At the DFT-r2SCAN level, hexagonal NaPb₂CoO₆ (space group P6₃/mcm, hexagonal) shows a mass density of 6.52 g/cm^3, an energy above the convex hull of competing phases of 34 meV atom⁻¹ and an E_coh per atom of 4.05 eV atom⁻¹.

According to DFT-r2SCAN, orthorhombic ordered In₀.₅Al₀.₅N (space group Pna2₁, orthorhombic) has an E_form of -0.85 eV atom⁻¹.